First-principles data

PET-OMat-S+D3(BJ) (machine-learned potential) predicts that a neutral Sc-site vacancy (V_Sc) in CdSc2O4 in Fd-3m (28-atom host supercell, chemical potentials taken from the elemental phases) has a defect formation enthalpy ΔH_f of 13.36 eV.

PBEsol gives a (100)-oriented BVS4 surface in I-4 (10.1 Å thick layer) a ⟨d_NN⟩ of 1.942 Å, a z_max − z_min of the slab's atomic positions of 9.827 Å and a smallest interatomic separation of 1.802 Å.

LDA gives Co3NiSi8 in Pm-3m a mean density of states in a window of roughly ±0.4 eV centred on E_F of 0.249 states/eV per atom.

HSE06@PBE gives a 2D form of WMoO6 in Pm (N = 2 layers) (remark: doubtful) an ionization energy of 9.96 eV.

In experiments on BaTiO3 (Pm-3m), the density is 6.02 g/cm³ (cubic) and a = 4.009 Å (cubic, cubic phase, stable above 130 C). PBEsol predicts that cubic BaTiO3 has a density of 6.122 g/cm^3, a ⟨d_NN⟩ of 2.157 Å, a unit-cell parameter a of 3.984 Å and a mean Ba–neighbor distance (12 nearest neighbors) of 2.817 Å.

PBE gives a (100) film of IrO2 (about 11 Å thick, with S for the outermost O) a WF of 5.36 eV.

PBEsol gives a neutral Pd-site vacancy (V_Pd) in PdCu3 in P4/mmm (biaxially strained by -2% in the (001) plane, cell of 32 atoms) a mean density of states in a window of roughly ±0.4 eV centred on E_F of 0.331 states/eV per atom.

HSE06@PBE predicts that a (001)-oriented LiInO2 surface in I41/amd (7.0 Å thick layer) has a calculated direct band gap of 3.061 eV.

LDA predicts that a 2D form of ZnPS3 in C2/m (N = 2 layers) has an electron effective mass m* of 0.23 m_e.

HSE06 predicts that As substituting for S (next to 3 Ti) in HfTiS4 in P-3m1 (1 in 16) (remark: doubtful: the step to a band edge, which was taken from another method's bands, may not hold here) has a calculated electronic gap between occupied and empty levels of 0.000 eV.

PBE predicts that a neutral Si vacancy (next to 2 Mo, 2 Nb, 5 Si and 1 W) in NbWMoSi6 in Imm2 (27-atom cell, from the pure elements) has a defect formation enthalpy ΔH_f of 2.95 eV.

PBEsol predicts that a film, in (001) orientation, of MnP (roughly 9 angstroms thick) (remark: doubtful: a missing or small moment may come from starting with too little spin, or none) has a WF of 5.06 eV.

PBEsol predicts that a 2D form of Sn2Pt2Se3S5 (remark: doubtful) has an ionization energy of 5.62 eV.

HSE06 predicts that NaLi2CuTiSe4 in P-42m (remark: doubtful: it includes the strain energy of another functional's geometry) has a mixing energy relative to NaCu3TiSe4 and NaLi3TiSe4 in the P-43m structure of -5.001 meV per atom.

PBE gives C substituting for N (site 2 of 3) in GaAl5N6 in P31m (5.56% C) a net spin magnetic moment per cell of 0.999 Bohr magnetons and a maximum local spin moment of 0.275 Bohr magnetons.

PET-OMat-S (machine-learned potential) gives a neutral Cu interstitial in SnPtSSe3 in P3m1 (24-atom cell, from the pure elements) (remark: doubtful: it includes the strain energy of another functional's geometry) a defect formation enthalpy ΔH_f of 0.75 eV.